Simulation summary

With r2SCAN, we obtain for a neutral O vacancy (next to 1 Mn and 2 Ti) in TiMnO4 (P21/c) (36-atom cell) (remark: doubtful: the moment doesn't fit the electron count, so bands are partly filled on this k-mesh) a calculated largest spacing between adjacent energy levels near the Fermi level of 0.699 eV and a calculated energy separation between the highest filled and lowest empty states of 0.000 eV.

With rev-vdW-DF2, we obtain for Li2HgBr4 (#111) a calculated largest spacing between adjacent energy levels near the Fermi level of 2.080 eV and a calculated energy separation between the highest filled and lowest empty states of 2.080 eV.

Calculations on a neutral S-on-In antisite defect (S_In) (4-fold site) in ordered In0.75Ga0.25Te0.75S0.25 (#8) (32-site supercell) with HSE06 yield a calculated largest spacing between adjacent energy levels near the Fermi level of 0.438 eV and a calculated energy separation between the highest filled and lowest empty states of 0.000 eV.

Measurements on MgTiO3 (R-3) find a band gap of 3.7 eV (298 K). With PBE0, we obtain for geikielite (MgTiO3) a calculated largest spacing between adjacent energy levels near the Fermi level of 6.064 eV and a calculated energy separation between the highest filled and lowest empty states of 6.064 eV.